First-principles data

ordered Ge0.25Si0.75 (P2/m); PET-OMat-S (machine-learned potential); V/N: 21.1 Å³/atom